geikielite (MgTiO3) (R-3), As substituting for Ti, 1 in 8 by LDA+U => net μ_spin per cell 1 Bohr magnetons, maximum site-projected spin moment 0.242 Bohr magnetons